extra Cu atom in PSG with P:Si = 1:8, total charge 0, sample mean over the set of cells by r2SCAN (remark: the glass is a bond-switching model) -> Q_Bader(Cu) at the saddle point of the migration path 0.30 e, transition-state strain energy of the glass matrix for migration 0.82 eV
monoclinic hafnium oxide, Sc-Cu pair (Sc_Hf–Cu_i), charge +2, atom: Cu with 4 O at 1.82 to 1.84 Å, 1 Sc at 2.55 Å and 1 Hf at 2.60 Å, part of the defect by r2SCAN -> ground-state q_Bader(Cu) 1.14 e
clean Cu(100), surface Cu atom (bonded to 9 Cu, and to N of the adsorbate; 0.3 Å above the adsorbate-free surface's top heavy atom; one of 2 alike) beside intact adsorbed HfCp(NMe2)3, adsorbed at a surface density of 0.99 × 10¹⁴ per cm² by r²SCAN on r²SCAN+rVV10 geometries -> Bader atomic charge q(Cu) in the electronic ground state 0.12 e, Bader atomic charge q(Cu) in the core-hole final state, hole charge counted 0.60 e
Cu3Sn (Pmmn, #59), D0_a, a longest, c intermediate, b shortest by r2SCAN -> copper (Cu) Bader charge on the site next to 8 Cu and 4 Sn -0.09 e, Bader atomic charge on Sn, site with 12 Cu neighbours 0.26 e